First-principles data

Formula; Functional; Remark; Result; measured
AlGaSb (Al fraction 0.1875)–InAs heterointerface on GaSb(110); HSE06 + spin-orbit coupling; -; "conduction-band edge of the second layer above that of the first layer -1.08 eV; valence-band edge of the first layer above that of the second layer 0.531 eV; theoretical band gap of the first layer 0.802 eV; theoretical band gap of the second layer 0.253 eV"; -
hexagonal WN(0001)/rhombohedral MoS2(0001) contact, fit 2; r2SCAN+rVV10 with HSE06 band edges; this method failed a lab check: a barrier's change between two metals on one substrate; "φBn 0.713 eV; φBp 0.697 eV"; -
GaAsSb (Sb fraction 0.625)–GaAsSb (Sb fraction 0.1875) heterointerface on InP(001); HSE06 + spin-orbit coupling; -; "conduction-band edge of the second layer above that of the first layer -0.287 eV; valence-band edge of the first layer above that of the second layer 0.229 eV; theoretical band gap of the first layer 0.648 eV; theoretical band gap of the second layer 0.590 eV"; -
TaN(10-11) (P-62m)/orthorhombic Cd2GeAs4(001) interface; r2SCAN+rVV10; this method failed a lab check: work of separation; ideal work of separation (W_sep) 1.38 J m-2; -
rhombohedral Ba2BiSbO6(10-14)/monoclinic BaBiO3(10-1) heterojunction; r2SCAN+rVV10 with HSE06 band edges; -; "valence-band edge of the film above that of the substrate -0.448 eV; conduction-band edge of the film above that of the substrate 1.67 eV"; -
hexagonal LaCu2(0001)/trigonal Sb2Te(0001) interface; r2SCAN+rVV10; -; "ideal work of separation (W_sep) 1.61 J m-2; shortest nearest-neighbor distance across the interface 2.80 Å; ΔΦ (film relative to the substrate) -0.0116 eV"; -
cubic Ta(110)/orthorhombic AgCu2PS4(110) interface; r2SCAN+rVV10; this method failed a lab check: work of separation; ideal work of separation (W_sep) 3.21 J m-2; -
monoclinic InTaO4(11-1)/orthorhombic BiCuS2(001) heterojunction; r2SCAN+rVV10 with HSE06 band edges; -; "valence-band edge of the film above that of the substrate -2.46 eV; conduction-band edge of the film above that of the substrate 1.70 eV"; -
cubic Fe(110)/orthorhombic Si2CN4(100) interface; r2SCAN+rVV10; -; "shortest nearest-neighbor distance across the interface 2.07 Å; potential step due to the interface dipole 0.0370 eV"; -
orthorhombic NdGaO3(001)/cubic Ge(110) interface; r2SCAN+rVV10; -; "ideal work of separation (W_sep) 1.56 J m-2; shortest nearest-neighbor distance across the interface 1.95 Å; potential step due to the interface dipole -2.01 eV"; -
monoclinic Ba2ZnO3(010)/cubic InP(110) heterojunction; r2SCAN+rVV10 with HSE06 band edges; -; "valence-band edge of the film above that of the substrate -0.138 eV; conduction-band edge of the film above that of the substrate 2.95 eV"; -
hexagonal C(0001)/cubic BaSnO3(100) interface; r2SCAN+rVV10; -; "shortest nearest-neighbor distance across the interface 3.22 Å; potential step due to the interface dipole -0.911 eV"; -
1L ZrS3/Mg(0001); r2SCAN+rVV10 with HSE06 band edges; "the sheet didn't stay whole; this method failed a lab check: a barrier's change between two contacts, against spectra"; "φBn 0.0584 eV; φBp 1.97 eV"; -
hexagonal CdS(0001)B/cubic InP(111)A heterojunction, fit 2; r2SCAN+rVV10 with HSE06 band edges; -; "valence-band edge of the film above that of the substrate -1.20 eV; conduction-band edge of the film above that of the substrate -0.395 eV"; "the interface of CdS with InP: conduction band offset = 0.56 eV (InP's edge is the higher); the interface of InP with CdS: valence band offset = 0.77 eV (in size, (100) face, crystalline CdS on InP(100), photoemission)"
hexagonal LiO(0001)/tetragonal Cu2CdSiTe4(103) interface; r2SCAN+rVV10; -; "ideal work of separation (W_sep) 0.366 J m-2; shortest nearest-neighbor distance across the interface 2.77 Å; potential step due to the interface dipole -0.694 eV"; -
orthorhombic RuB2(110)/rhombohedral AlF3(11-20) contact; r2SCAN+rVV10 with HSE06 band edges; this method failed a lab check: a barrier's change between two metals on one substrate; "φBn 3.69 eV; φBp 7.05 eV"; -
cubic GaAs(110)/orthorhombic BaCu4S3(011) interface; r2SCAN+rVV10; -; "ideal work of separation (W_sep) 0.715 J m-2; shortest nearest-neighbor distance across the interface 2.28 Å; potential step due to the interface dipole 0.628 eV"; -
orthorhombic FeAl6(100)/orthorhombic Zn2SnO4(100) [spinel (110)] interface; r2SCAN+rVV10; -; "shortest nearest-neighbor distance across the interface 1.76 Å; potential step due to the interface dipole -0.716 eV"; -
cubic GeTe(100)/hexagonal InGaO3(11-20) interface; r2SCAN+rVV10; -; "ideal work of separation (W_sep) 1.05 J m-2; shortest nearest-neighbor distance across the interface 1.97 Å; potential step due to the interface dipole 0.372 eV"; -
trigonal ThCu2P2(0001)/rhombohedral Bi2Se3(0001) heterojunction; r2SCAN+rVV10 with HSE06 band edges; -; "valence-band edge of the film above that of the substrate 1.04 eV; conduction-band edge of the film above that of the substrate 1.16 eV"; -
Ta(110) on Ta2O5(110) (B-type pentoxide structure); r2SCAN+rVV10; -; interface distance d_int 1.23 Å; -
Im-3m W(110) on Fd-3m ZnAl2O4(100), fit 2; r2SCAN+rVV10; this method failed a lab check: work of separation; ideal work of separation (W_sep) 2.90 J m-2; -
cubic Si(100)/cubic MgSe(100) heterojunction; r2SCAN+rVV10 with HSE06 band edges; -; "valence-band edge of the film above that of the substrate 1.18 eV; conduction-band edge of the film above that of the substrate -0.245 eV"; -
cubic InAs(100)/orthorhombic YCuS2(100) interface; r2SCAN+rVV10; -; "ideal work of separation (W_sep) 0.904 J m-2; shortest nearest-neighbor distance across the interface 2.71 Å; potential step due to the interface dipole 0.741 eV"; -